{"formula": "Zr3N4", "sg": "Pnma", "case": "interstitial Fe", "xc": "r2SCAN meta-GGA", "binding energy (BE) of one additional Fe atom [eV]": -2.20, "volume occupied by a single inserted Fe atom [Å^3]": 5.2, "change in the cell's net magnetic moment due to a single iron interstitial [μ_B]": 0.00}